Hf2CN4 (P-3m1) | HLE17 | conduction-band effective mass: 0.89 m_0
Sr2Ba2As2O (I4/mmm) | TASK | conduction-band effective mass: 0.31 m_0
HgPb6Se3Te4 (R3m) | DFT-PBEsol (remark: doubtful: the gap is so narrow that the bands may be inverted) | conduction-band effective mass: 0.59 m_0
Al4As3Sb (Amm2) | DFT-r2SCAN (remark: doubtful) | conduction-band effective mass: 0.21 m_0
InSc2Y2N5 (Immm) | HLE16 | conduction-band effective mass: 0.42 m_0
LaFI2 (P63/mmc) | DFT (LDA) | conduction-band effective mass: 1.38 m_0
GaInS2 (Ima2) | OFR2 | conduction-band effective mass: 0.25 m_0
Cs3FCl2 (P-3m1) | DFT-PBEsol | conduction-band effective mass: 0.40 m_0
CuKC2 (P4/mmm) | DFT-r2SCAN | conduction-band effective mass: 0.52 m_0
CdCaSr4O6 (C2/m) | DFT-r2SCAN | conduction-band effective mass: 0.42 m_0
PtCa2Se (P4/mmm) | TM | conduction-band effective mass: 0.16 m_0
lithium thioindate (I4/mcm) | DFT-r2SCAN | conduction-band effective mass: 0.30 m_0
HgNaCsS2 (I-4m2) | WC | conduction-band effective mass: 0.19 m_0
Rb4HClBr2 (P2/m) | DFT-HSE06 (remark: doubtful) | conduction-band effective mass: 1.27 m_0
PbIn2MgCl6 (R3) | DFT-HSE06 (remark: doubtful) | conduction-band effective mass: 0.61 m_0
NbCaNO2 (P4mm) | TASK (remark: doubtful) | conduction-band effective mass: 0.69 m_0
SnSrO2 (Pmmn) | WC (remark: doubtful) | conduction-band effective mass: 0.76 m_0
LiRbTeI6 (P312) | PBEsol+D3 (remark: doubtful: it relaxed to a cell whose proportions differ from the given one's by over 8%) | conduction-band effective mass: 0.69 m_0
AuSbO2 (P21/m) | AM05 | conduction-band effective mass: 0.55 m_0
Tl2YLaS4 (P2/m) | MS1 | conduction-band effective mass: 1.27 m_0
Fr2LuAgBr6 (Fm-3m) | DFT-PBEsol | conduction-band effective mass: 0.25 m_0
Ba2KPO (P4/mmm) | mTASK | conduction-band effective mass: 0.33 m_0
Zn2K3RbSe4 (Cm) | DFT-r2SCAN | conduction-band effective mass: 0.26 m_0
Rb2BaSnI6 (R3) | DFT-HSE06 | conduction-band effective mass: 0.67 m_0